First-principles data

HSE06 hybrid DFT gives YCd₂SbO₆ (space group R3, rhombohedral) a computed direct band gap of 3.54 eV and a density ρ of 6.73 g/cm³.